{"formula": "magnesium nickel telluride (MgNiTe)", "sg": "F-43m, no. 216", "xc": "r2SCAN+rVV10", "K_0 [GPa]": 91}